When Sc2PdSi3 (Fmmm) is calculated with DFT-r2SCAN, the single-crystal elastic constant C44 is 72.9 GPa, the single-crystal elastic constant C55 is 51.3 GPa and the single-crystal elastic constant C66 is 47.7 GPa.
When ZrWMo (Imma) is calculated with DFT-r2SCAN, the average net Bader charge per Zr atom is 1.49 e, the average net Bader charge per W atom is -0.89 e and the average net Bader charge per Mo atom is -0.60 e.
We ran DFT-r2SCAN on tetragonal BaSrTcO4 (I4mm, No. 107) and found that its main component V_zz of the EFG tensor at Ba is -3.56 ×10²¹ V/m², its η_Q(Ba) is 0.01, its Ba quadrupolar coupling magnitude is 20.3 MHz, its max. NQR freq. (Ba) is 10.2 MHz, its main component V_zz of the EFG tensor at Sr is -2.30 ×10²¹ V/m² and its η_Q(Sr) is 0.01.
We ran DFT-HSE06 on tetragonal Ca2Sb (I4/mmm, No. 139) and found that its electron effective mass along the lightest direction is 0.52 m_0, its electron effective mass along the heaviest direction is 2.9 m_0, its electron DOS effective mass is 1.2 m_0, its effective density of states in the conduction band at 300 K is 3.4e+19 per cm³, its m_h* is 1.2 m_0 and its m_h* in the lightest direction is 1.1 m_0.
We ran r2SCAN+U on TlNpO2(CO3) (P63/mmc) and found that its distance between the nearest carbon and oxygen atoms is 1.28 angstrom, its distance between the nearest neptunium and oxygen atoms is 1.82 angstrom and its distance between the nearest thallium and oxygen atoms is 3.08 angstrom.
When tetragonal CaLaIr4Ga4 (P4/mmm, No. 123) is calculated with DFT-r2SCAN, the volume-normalized absorption cross section of a small nanosphere in water (400–700 nm) is 17 μm²/μm³ and the volume-normalized absorption cross section of a small nanosphere in water (700–1350 nm) is 5.1 μm²/μm³.
We ran DFT-HSE06 on rhombohedral FrYbS2 (R-3m, No. 166) and found that its calculated band gap E_g is 2.2 eV.
When monoclinic BaAlB4O8(OH)·H2O (C2/c, No. 15) is calculated with DFT-r2SCAN, the per-atom electron population of the occupied B(2p) states is 1.1, the DOS-weighted average of E − E_VBM over occupied B 2p states is -4.60 eV, the per-atom electron population of the occupied O(2p) states is 5.0 and the DOS-weighted average of E − E_VBM over occupied O 2p states is -2.73 eV.